Simulation summary

crystal & space group & functional & remark & energy of mixing from Au4Ag and Cu4Ag in the Immm structure [meV/atom] \\
\hline
Cu3AuAg & C2/c & GGA-PBEsol & doubtful & -6.684 \\